| crystal | symmetry | functional | calculated band-gap energy [eV] |
|---|---|---|---|
| Cd2MgS3 | Cmc21, no. 36 | DD-RSH-CAM with spin-orbit coupling | 3.7 |
| Fe6Ge6Mn | P6/mmm, no. 191 | r2SCAN | 0.0 |
| AgBiPd2 | Pmma, no. 51 | r²SCAN+rVV10 | 0.0 |
| NbNi2B2 | I4/mmm | r2SCAN | 0.0 |
| AsBiIn2S6 | Cm, no. 8 | DD-RSH-CAM with spin-orbit coupling | 1.5 |
| Bi2Pt3S2 | I213, no. 199 | r²SCANh | 0.0 |
| AlPSZn | R3m, no. 160 | HSE06 | 3.0 |
| Ge3Se2Te | C2/m, no. 12 | HSE06 | 0.1 |